Calculated properties

amorphous InGaZnO4 of low density (5.53 g/cm³), Zn atom (bonded to 5 O; to 4 O without the defect; 2.91 Å from the defect) at interstitial H (charge +1; as a hydroxyl; nearest metals Ga at 2.3 Å, Zn at 2.6 Å, Zn at 2.9 Å, Zn at 3.6 Å and Zn at 3.6 Å) by HSE06 on r2SCAN geometries (remark: such values missed their lab check; a learned potential made the glass; includes a lasting rearrangement of the glass) => ⁶⁷Zn quadrupole coupling C_Q (eQV_zz/h) -27.6 MHz